At the r2SCAN level, neutral Se_Pt in a sheet of HfSnPtSe6 (36 atoms/cell) shows an ionization energy of 6.17 eV.